Simulation summary

NbC (niobium monocarbide) (No. 187) by PET-OMat-S (machine-learned potential) -> minimum optical phonon frequency ω_min at the Γ point (imaginary modes negative) 398.4 cm⁻¹
LiTaN2 (I-42d) by HSE06 -> C13 72.35 GPa, C33 158.4 GPa, C44 64.03 GPa, VRH Poisson's ratio 0.257, aggregate compressional wave velocity V_P 4.567 km/s, polycrystalline transverse sound velocity 2.613 km/s